First-principles data

When tetragonal Hg$_{5}$Tl$_{2}$Te$_{8}$ (space group I$\bar{4}$m2, no. 119) is calculated with Boltzmann equation in r2SCAN+rVV10 (remark: without scattering by electrons), the max/min LTC anisotropy at 300 K (DFT-r2SCAN + BTE) is 1.05, the worst-direction phonon thermal conductivity k$_{ph}$ at 300 K (Boltzmann transport, r2SCAN) is 0.46 W/m-K and the r²SCAN+rVV10 κ$_{l}$,avg at T = 300 K is 0.472 W/m-K.
We ran HSE06 on double perovskite MoMgBa$_{2}$O$_{6}$ (wavelength: 193) and found that its refractive index n at 193 nm from the HSE06 band structure is 1.29 and its birefringence Δn (λ = 193 nm, HSE06 bands) is 0.000.